Pd₁₂Au₃In in P4/mmm was studied in r2SCAN, where its mean net atomic charge of Pd from Bader analysis equals -0.03 e, its mean net atomic charge of Au from Bader analysis equals -0.16 e and its mean net atomic charge of In from Bader analysis equals 0.88 e.
Er₃Pt₄ in R3̄ was studied in r2SCAN, where its mean net atomic charge of Er from Bader analysis equals 1.71 e and its mean net atomic charge of Pt from Bader analysis equals -1.28 e.
Within r2SCAN, Ca₂Ag₃Al₅ in P4̄m2 is found to have a mean net atomic charge of Ca from Bader analysis of 1.39 e, a mean net atomic charge of Ag from Bader analysis of -1.02 e and a mean net atomic charge of Al from Bader analysis of 0.05 e.
Within r2SCAN, Sr₂Ni₄SnAs₃ in P4̄m2 is found to have a mean net atomic charge of Sr from Bader analysis of 1.37 e, a mean net atomic charge of Ni from Bader analysis of -0.18 e, a mean net atomic charge of Sn from Bader analysis of 0.16 e and a mean net atomic charge of As from Bader analysis of -0.72 e.
Within r2SCAN, PtInSn in F4̄3m is found to have a mean net atomic charge of Pt from Bader analysis of -1.33 e, a mean net atomic charge of In from Bader analysis of 0.73 e and a mean net atomic charge of Sn from Bader analysis of 0.60 e.
NiCo(TeO₃)₂ in C2 was studied in r²SCAN+U, where its mean net atomic charge of Ni from Bader analysis equals 1.36 e, its mean net atomic charge of Co from Bader analysis equals 1.40 e, its mean net atomic charge of Te from Bader analysis equals 2.34 e and its mean net atomic charge of O from Bader analysis equals -1.24 e.
BiVO(PO₄) in P1̄ was studied in r²SCAN+U, where its mean net atomic charge of Bi from Bader analysis equals 1.96 e, its mean net atomic charge of V from Bader analysis equals 1.59 e, its mean net atomic charge of P from Bader analysis equals 3.87 e and its mean net atomic charge of O from Bader analysis equals -1.48 e.
BaPd₂Sb₂ in P4/nmm was studied in r2SCAN, where its mean net atomic charge of Ba from Bader analysis equals 1.30 e, its mean net atomic charge of Pd from Bader analysis equals -0.59 e and its mean net atomic charge of Sb from Bader analysis equals -0.06 e.
YbAu₂In₄ in P2₁/m was studied in r2SCAN, where its mean net atomic charge of Yb from Bader analysis equals 1.39 e, its mean net atomic charge of Au from Bader analysis equals -1.24 e and its mean net atomic charge of In from Bader analysis equals 0.27 e.
Within r²SCAN+rVV10, BaSrS2 in R3m is found to have a mean net atomic charge of Ba from Bader analysis of 1.43 e, a mean net atomic charge of Sr from Bader analysis of 1.53 e and a mean net atomic charge of S from Bader analysis of -1.48 e.
MnPtSi in P-6m2 was studied in r2SCAN, where its mean net atomic charge of Mn from Bader analysis equals 0.95 e, its mean net atomic charge of Pt from Bader analysis equals -1.62 e and its mean net atomic charge of Si from Bader analysis equals 0.67 e.
Within r2SCAN, Ba₃Pt₂In₉ in Immm is found to have a mean net atomic charge of Ba from Bader analysis of 1.21 e, a mean net atomic charge of Pt from Bader analysis of -1.24 e and a mean net atomic charge of In from Bader analysis of -0.13 e.